Simulation summary

[DFT (r2SCAN)] single oxygen vacancy near the interface between (100)-oriented orthorhombic HfO2 and the amorphous Al2O3 beneath it, d = 0.1 Å from interface 2 into a-Al2O3, first shell 2 Al / 2 Hf (remark: one site in one model; a metastable level in HSE06; a lower structure may be missing; the same calculation in HSE06 missed its lab check): (+2/+1) charge transition level above the VBM of orthorhombic HfO2 = 3.58 eV
[hybrid DFT (HSE06)] V_O–Cl pair near the orthorhombic HfO2(100)/amorphous SiO2 heterointerface, offset 0.3 Å from interface no. 1 toward the interior of the orthorhombic HfO2 (remark: one site in one model; includes a wider rearrangement of the stack; this method missed its lab check): (+1/-1) charge transition level above the VBM of orthorhombic HfO2 = 4.40 eV